First-principles data

- B4C2SeS, sheet: PBE (remark: doubtful: the cell and its end members may not have kept one structure) enthalpy of mixing from the two-dimensional end members B2CSe and B2CS of the same structure type -5.207 meV per atom